Task: estimate the HSE06 at r2SCAN's lattice result for the (N_O + Si_In) complex in bixbyite In2O3 (defect charge +3, C1 point symmetry).
Answer: nitrogen–oxygen bond distance in the defect center 1.350 angstrom and average distance between the defect Si atom and 2 neighboring O atoms 1.727 angstrom

Q: What does RPBE at r2SCAN's lattice give for the (Ti_Hf + N_i) complex in monoclinic HfO2 (charge state -1, 3-fold coordinated O site, C1 symmetry) (remark: the structure may be metastable in r2SCAN)?
A: The nitrogen–oxygen bond distance in the defect center is 1.471 angstrom.